DFT results

r2SCAN+D3(BJ) predicts that C4N5S3 (P-1, No. 2) (uniaxial strain ε = +2% along [010]) has a longest S bond length in the first coordination shell of 1.726 angstrom.
r2SCAN+D3(BJ) gives TaW3S4Se4 (Imm2, No. 44) (-0.8% equibiaxial strain in (010)) a longest S bond length in the first coordination shell of 2.424 angstrom and a (010) out-of-plane strain of 0.263 %.
DFT (r2SCAN) gives K2MnS2 (Ibam, No. 72) a longest S bond length in the first coordination shell of 2.440 angstrom.
r2SCAN+D3(BJ) gives C5H4N2O3S2 (P-1, No. 2) (pressure: 1.5 GPa) a longest S bond length in the first coordination shell of 1.754 angstrom and a volume strain ε_V of -6.494 %.
DFT (r2SCAN) gives Bi2AlS4I (C2/m, No. 12) (-1% equibiaxial strain in (001)) a longest S bond length in the first coordination shell of 2.678 angstrom and a (001) out-of-plane strain of 0.954 %.
r2SCAN+D3(BJ) predicts that ZrMo3S8 (Imm2, No. 44) (+1% equibiaxial strain in (010)) has a longest S bond length in the first coordination shell of 2.584 angstrom and a (010) out-of-plane strain of -0.355 %.
hybrid DFT (HSE06) predicts that sodium disulfide (Cmce, No. 64) has a longest S bond length in the first coordination shell of 2.116 angstrom.
hybrid DFT (HSE06) predicts that Cs2SiS3 (C2/m, No. 12) (uniaxial strain ε = +3% along [100]) has a longest S bond length in the first coordination shell of 2.197 angstrom and an average lateral strain of -0.648 %.
r2SCAN+D3(BJ) gives C14H12O8S4 (P-1, No. 2) a longest S bond length in the first coordination shell of 1.758 angstrom.
DFT (PBEsol) gives K4Ag3AuZr2S8 (C2, No. 5) (uniaxial strain ε = +1.6% along [001]) a longest S bond length in the first coordination shell of 2.550 angstrom and an average lateral strain of -0.510 %.
hybrid DFT (HSE06) predicts that LaPS (Pnma, No. 62) (uniaxial strain ε = -1.5% along [100]) has a longest S bond length in the first coordination shell of 3.024 angstrom and an average lateral strain of 0.304 %.
HSE06+D3 gives C8H16N2O8S2 (P-1, No. 2) (uniaxial strain ε = -1% along [001]) a longest S bond length in the first coordination shell of 1.336 angstrom.